Simulation summary

Pb2NiN2 (space group I4/mmm, #139) (P = 12 GPa) was studied in rev-vdW-DF2, where its D(E) averaged from about 0.2 eV below to about 0.2 eV above EF equals 0.802 states/eV per atom.
In experiments on ZnSnAs2 (I-42d), the Young's modulus is 97.7 GPa. Within PBEsol, ZnSnAs2 (space group R3m, #160) is found to have a D(E) averaged from about 0.2 eV below to about 0.2 eV above EF of 0.073 states/eV per atom, a GH of 28.01 GPa, a Young's modulus (Voigt–Reuss–Hill average) of 72.53 GPa, an E − E(I-42d) of 33.24 meV atom⁻¹, a Hill-averaged Poisson ratio of 0.295 and a polycrystalline longitudinal sound velocity of 4.168 km/s.